| Formula | Space group | Case | Method | Remark | Result |
|---|---|---|---|---|---|
| initially unpassivated molybdenum (211) surface with sulfur adsorbed to an areal density of 16.5 atoms/nm² | - | reaction 1/2 S2(g) → S(surface), 0.97 nm² supercell | RPBE//r²SCAN+rVV10 | r2SCAN+rVV10 missed its lab check; a rebuilt layer, which a real surface needn't reach; r2SCAN+rVV10's magnetism here may be an artefact | mean reaction energy (from zero up to this coverage) -1.96 eV; mean reaction energy (from 12.4 per nm² up to this coverage) -1.04 eV |
| first transition state in the aqueous cleavage of the Si-N bond of Si(CH2SiH3)(OH)2-NHSiH3 (a cluster model of SiCN) by F⁻ with NH4⁺ | - | 3 further explicit waters, etchant at 1 mol/L, its parts already together, associative path; at this point: Si-F forms | B3LYP-D4/C-PCM | - | Si-N distance (bond to the leaving group) 1.717 Å; magnitude of the imaginary frequency 82 cm-1; Si-F distance (forming bond) 2.440 Å; angle between the forming bond and the bond to the leaving group 75 degrees |
| clean TiN(100) | - | reaction Ta(NtBu)(NEt2)3 → Ta(NtBu)(NEt2)2* + NEt2* (dissociative adsorption), 1.16 nm² supercell | r²SCAN+rVV10 | - | zero-point correction to the adsorption energy before reaction 0.00 eV; zero-point correction to the reaction energy (from the separated reactants to the product) -0.02 eV |
| Ni(111) (clean surface) | - | surface Ni atom (bonded to 9 Ni, and to N of the adsorbate; 0.1 Å above the adsorbate-free surface's top heavy atom) beside the adsorbed product of the step NH3 → NH2* + H* (NH3 dissociates at a bond to H), adsorbate coverage of 1.20 per nm² | r²SCAN+rVV10 | the product may have lower forms | shortest bond length Ni-Ni 2.44 Å; longest bond length Ni-Ni 2.52 Å; bond length Ni-N (to the adsorbate) 1.90 Å |
| aqueous cleavage of the Ge-O bond of Ge(GeH3)3-OH (a cluster model of germanium) by water | - | model with 3 extra explicit waters, reacting associatively in pure water | ωB97M-V/SMD//B3LYP-D4 | this method missed its lab check | electronic energy of the reactant complex relative to the separated reactants -36.4 kJ/mol; electronic energy of the first transition state relative to the separated reactants (Ge-O forms and 2 H transfers) 62.3 kJ/mol; electronic energy of the intermediate relative to the separated reactants (adduct) 59.3 kJ/mol; electronic energy of the second transition state relative to the separated reactants (Ge-O breaks and 2 H transfers) 60.0 kJ/mol; electronic energy of the product complex relative to the separated reactants -36.3 kJ/mol |
| (101) surface of α-cristobalite SiO₂ with 4.9 Q³ silanols/nm² | - | band of the torsion of OH2 bonded to La (mixed with the torsion of OH bonded to Si; one mode per cell) at the reacting site before the step La-O-H* + HfCl4 → La-O-HfCl3* + HCl (earlier: LaCp3 binds at O-H and loses Cp as CpH, then H2O replaces the grafted group's Cp with OH, releasing CpH (twice)), 1.6 nm² surface cell | PBEsol | not checked against measurements; other bonds also changed, which the equation doesn't show; less sure, as it couples to atoms that were held; rough, from few k-points | infrared intensity (per cell, summed over both in-plane directions) 7.9 km/mol |
| rhombohedral IGZO | R3m, rhombohedral | vanadium replacing In, ordered configuration, +1 charge state, spin moment 1 μ_B | PBEsol (partly with r²SCAN force constants) + T-matrix | not checked against measurements; the defect's scattering is probably a little low; a charged defect's resonance can depend on the cell's size; leaves out scattering by the defect's spin or reorientation; the change in the bonds probably reaches beyond the atoms calculated; the real, disordered material conducts heat much less well; sensitive to a small gap between the defect's levels | lowest resonant phonon-scattering frequency (sharp or broad, from the scattering phase shifts) 2.3 THz |
| P impurity at the fcc Cu Σ9[1-10](111)/(-1-15) asymmetric tilt grain boundary | - | Cu substitutional site, 1.6 Å off the boundary plane, 1 solute/1.00 nm² | r2SCAN | this method missed its lab check | segregation energy from a substitutional site in bulk Cu (negative if bound) -0.36 eV |
| hydroxylated m-HfO₂(-111) with 2.3 terminal and 2.3 bridging OH per nm² | - | reaction O-H* + BCl3 → O-BCl2* + HCl (first ligand exchange), cell area 1.31 nm² | RPBE//r²SCAN+rVV10 | not checked against measurements | reaction energy (from the separated reactants to the separated products) -0.54 eV; reaction energy (from the separated reactants to the separated products, at the best site found) -1.02 eV; reaction energy (from the separated reactants to the adsorbed products, before desorption) -0.58 eV; desorption energy of the gaseous product 0.04 eV |
| silicon (100) surface in the 2×1 reconstruction with one chlorine atom at each end of every dimer | - | etch step ClF3(g) → ClF (near the surface, with no covalent bond to it) + F (held as an anion, near the surface but with no covalent bond to it) + F (on the site's own Si), with the surface's Si-Si parted (the first reaction of ClF3 near the Si-Si dimer bond of (*Si)2(*SiCl)SiCl), cell area 1.18 nm² | transition-state theory on r²SCAN+rVV10 | this method missed its lab check on barriers; a spin crossing wasn't calculated; another bond may react more easily; the path was followed in a higher electronic state | log10 of the rate of crossing the barrier in s⁻¹ (from the gas at 1 Torr, per free site, 25 °C) 1.3; log10 of the rate of crossing the barrier in s⁻¹ (from the gas at 1 Torr, per free site, 250 °C) 1.4; log10 of the rate of crossing the barrier in s⁻¹ (from the gas at 1 Torr, per free site, 600 °C) 1.7; log10 of the rate constant of crossing the barrier in s⁻¹ (from the adsorbed state, 25 °C) 8.6; log10 of the rate constant of crossing the barrier in s⁻¹ (from the adsorbed state, 250 °C) 10.4; log10 of the rate constant of crossing the barrier in s⁻¹ (from the adsorbed state, 600 °C) 11.4 |
| [VO(H₂O)₅]²⁺ + C₂H₄NO₂⁻ = [VO(C₂H₄NO₂)(H₂O)₃]⁺ + 2 H₂O (aqueous) | - | ligand, in any protonation state: glycinate | r²SCAN-D4/SMD//B3LYP-D4 with no outer waters | the same calculation in ωB97M-V/SMD missed its lab check; the method's mean absolute error on like measurements is 10.1 log units | log10 of the binding constant at 25 °C 20.3 |
| orthorhombic disilicon dinitride oxide | Cmc2₁, orthorhombic | Cr replacing Si, charge 0, spin 1, about C1 symmetry, nucleus: Si with 1 O at 1.62 Å and 3 N at 1.71 to 1.73 Å, 3.14 Å from the atom with the most spin | r²SCAN on HSE06 geometries | the isotropic part lacks core polarization | isotropic ²⁹Si hyperfine coupling a -10.6 MHz; axial ²⁹Si hyperfine coupling b (A∥ = a + 2b) -0.96 MHz |